DFT results

KZn2(BO3)Cl2 [R32], B vacancy
functional: r²SCAN with HSE06 band edges
transition level ε(2+/+) measured from the VBM: 0.70 eV
transition level ε(2+/+) measured down from the CBM: 4.89 eV
transition level ε(+/0) measured from the VBM: 2.07 eV
transition level ε(+/0) measured down from the CBM: 3.52 eV
transition level ε(0/-) measured from the VBM: 2.33 eV
transition level ε(0/-) measured down from the CBM: 3.26 eV

sinoite (Si2N2O), H–H complex (H(i)–H(i))
functional: r2SCAN
remark: the host may rearrange around H_i–H_i(-2)
transition level ε(0/2-) measured from the VBM: 4.84 eV

Li2In2SiSe6 [Cc], Sn on In's site, site 4a at 0.02 0.4 0.31
functional: r²SCAN+rVV10 with HSE06 band edges
transition level ε(+/0) measured from the VBM: 1.57 eV
transition level ε(+/0) measured down from the CBM: 0.89 eV
transition level ε(0/-) measured from the VBM: 1.82 eV
transition level ε(0/-) measured down from the CBM: 0.63 eV

O12 Te1 Y6 [R-3, no. 148], missing Y atom
functional: r²SCAN with HSE06 band edges
remark: further charges may be stable
transition level ε(+/0) measured from the VBM: 1.58 eV
transition level ε(+/0) measured down from the CBM: 3.17 eV
transition level ε(2-/3-) measured from the VBM: 2.20 eV
transition level ε(2-/3-) measured down from the CBM: 2.55 eV